Calculated properties

1. cubic diamond (carbon), Sr_{C} center, charge +1, 3 unpaired electrons, no free-carrier scattering: r2SCAN + T-matrix and Boltzmann transport (remark: this method missed its lab check on dopants that give free carriers; leaves out scattering by the defect's spin or reorientation; rough, as it's largely extrapolated to long waves) lattice thermal conductivity at 300 K (1e21 defects/cm³) 90.0 W/(m K)
2. zirconium carbide (ZrC) in Fm3̄m, no. 225, Ag_{Zr} center, rich limits set by the pure elements or spontaneous vacancies, ignoring other compounds: optB86b-vdW on r2SCAN geometries (remark: not checked against measurements) solution energy (Zr-rich, Ag from bulk Ag) 6.47 eV, solution energy (C-rich, Ag from bulk Ag) 5.29 eV
3. bare Ir(111), band of the antisymmetric Si-F stretch of F bonded to Si (the lower in wavenumber of 2 such; one mode per cell) at the reacting site before the step F* + SiF3* → SiF4 (earlier: SiF4 dissociates at its bond to F), 1.0 nm² cell: rev-vdW-DF2 mean length of the stretching bonds 1.608 Å
4. N dangling bond (backed by three Ga) near the interface of HfO₂ on GaN(0001), 1.2 Å into the GaN from interface 2, the N face, (000-1), of GaN against HfO2, total charge +1, reaction: among the atoms of N-H + H on an anion, a step that breaks N-H and O-H and forms N-H and O-H: HSE06 (remark: one path at one site in one model; a more direct path may be much lower; not checked against measurements) forward barrier 1.39 eV, reverse barrier 1.39 eV
5. bare amorphous Al2O3, etch step CH2F2(g) → CH2F (on 1 Al and 1 O) + F (on 1 Al) (CH2F2 breaking its C-F bond), 1.11 nm² cell: transition-state theory on r2SCAN+rVV10 (remark: not checked against measurements; one patch of a glass that a learned potential made) log10 of the rate of crossing the barrier in s⁻¹ (from the gas at 1 Torr, per free site, 250 °C) -1.2, log10 of the rate of crossing the barrier in s⁻¹ (from the gas at 1 Torr, per free site, 600 °C) 0.2, log10 of the rate constant of crossing the barrier in s⁻¹ (from the adsorbed state, 25 °C) -4.8, log10 of the rate constant of crossing the barrier in s⁻¹ (from the adsorbed state, 250 °C) 2.7, log10 of the rate constant of crossing the barrier in s⁻¹ (from the adsorbed state, 600 °C) 6.7
6. surface reaction RhCl(PF₃)₂(ads) + Al(ads) → Rh(PF₃)₂(ads) + AlCl(ads) on Rh(100): rev-vdW-DF2 (remark: this method puts whole depositions too far uphill; a bond is so stretched that an adsorbate may be little more than its pieces; a ligand is bound by another atom than usual) reaction energy (each species adsorbed separately) -0.43 eV
7. amorphous In2O3, In atom (bonded to 5 O; to 6 O without the defect; 2.64 Å from the defect) at an O vacancy (charge +2; the missing O was bonded to 3 In; nearest metals In at 2.2 Å, In at 2.4 Å, In at 2.6 Å, In at 3.0 Å and In at 3.4 Å): r²SCAN (remark: such values missed their lab check, which had only other elements; a learned potential made the glass; the sign means little, as η is near 1) quadrupole coupling C_Q of ¹¹⁵In -141 MHz, field-gradient asymmetry η 0.93
8. B-niobium(V) oxide in C2/c, no. 15, Wᵢ center: r2SCAN with HSE06 band edges (remark: a lower state may be missing; an unsure finite-size correction; the guest may have taken a host atom's site; such peaks were too low in GaN) emission peak if radiative (hole capture at charge +4) 1.61 eV
9. ruthenium (Ru) in Fm3̄m, no. 225, in shear on (001) along [110], other stresses relaxed: r²SCAN strain normal to the plane (at 1.4% shear strain) 0.0 %, strain normal to the plane (at 3.5% shear strain) 0.2 %
10. non-crystalline In-Ga oxide of metal composition In:Ga = 3:1, O atom (neighbours Ga at 1.94 Å (which has 5 O), In at 2.17 Å (6 O), In at 2.26 Å (5 O), In at 2.26 Å (5 O)), defect-free, quenched sample 8, 1 eV broadening, energy scale calibrated to ZnO's measured peak: r2SCAN with half a core hole (remark: not checked against measurements; a learned potential made the glass) peak cross-section of the O K-edge absorption (1st of 4 peaks) 1.12 Mb, peak cross-section of the O K-edge absorption (2nd of 4 peaks) 0.91 Mb, peak cross-section of the O K-edge absorption (3rd of 4 peaks) 0.91 Mb, peak cross-section of the O K-edge absorption (4th of 4 peaks) 0.49 Mb
11. gaseous RuH2(CO)3, name: tricarbonyldihydridoruthenium: G0W0@ωB97X-D3(BJ)//ωB97X-D3(BJ) (remark: not checked against measurements) binding energy of occupied level 7 (counted from the highest, with levels of like energy grouped) 15.9 eV, binding energy of occupied level 8 (counted from the highest, with levels of like energy grouped) 16.3 eV, binding energy of occupied level 9 (counted from the highest, with levels of like energy grouped) 16.5 eV, binding energy of occupied level 10 (counted from the highest, with levels of like energy grouped) 16.7 eV, binding energy of occupied level 11 (counted from the highest, with levels of like energy grouped) 19.2 eV, binding energy of occupied level 12 (counted from the highest, with levels of like energy grouped) 19.5 eV
12. atomic H adsorbed on Al-terminated θ-CuAl2(001) precovered with 13.7 H per nm², 1.83 nm² cell: optB88-vdW//rev-vdW-DF2 (remark: the same calculation in rev-vdW-DF2 missed its lab check on clean surfaces; the surface itself rearranges; may include a further rebuilding of the surface; the clean surface's cell may differ in width) change in adsorption energy from the clean surface (positive if weaker) -0.01 eV
13. atomic Si adsorbed on Si-terminated tetragonal WSi2(112) precovered with 4.8 Cl per nm², 1.24 nm² cell: rev-vdW-DF2 net Bader charge on the adsorbate 0.04 e, work function change on adsorption -0.05 eV, highest harmonic wavenumber of the adsorbate 262 cm-1
14. β-Si₃N₄(0001) with 6.0 NH₂/nm² and 6.0 NH/nm², band of the symmetric N-H stretch of NH2 bonded to Hf (2 modes per cell) at the reacting site after the step N-Hf(NH2)(NEtMe)2* + NH3 → N-Hf(NH2)2(NEtMe)* + HNEtMe (earlier: Hf(NEtMe)4 binds at N-H and loses NEtMe as HNEtMe, then NH3 replaces the grafted group's NEtMe with NH2, releasing HNEtMe), 1.5 nm² cell: PBEsol (remark: not checked against measurements; the product may have lower forms; rough, from few k-points) infrared intensity (per cell, summed over both in-plane directions) 4.0 km/mol
15. a-InGaZnO₄ (low density, 4.75 g/cc), H atom (nearest O at 0.973 and 2.36 Å; its O has Ga at 2.07 Å (which has 5 O), Zn at 2.15 Å (4 O), In at 2.32 Å (5 O)) at interstitial H (charge 0; as a hydroxyl; nearest metals Ga at 2.4 Å, Zn at 2.6 Å, In at 2.7 Å, Ga at 3.2 Å and Zn at 3.2 Å): HSE06 on r2SCAN geometries (remark: a learned potential made the glass; it may ionize in a larger cell) net s spin on the atom (in its PAW sphere) 0.000 electrons
16. monoclinic HfO2 in P21/c, Y on Hf's site next to Zr on Hf's site, charge 0, spin 1/2, about C1 symmetry, nucleus: O with 3 Hf at 2.04 to 2.16 Å, 2.74 Å from the atom with the most spin: HSE06 net p spin on the atom (in its PAW sphere) 0.056 electrons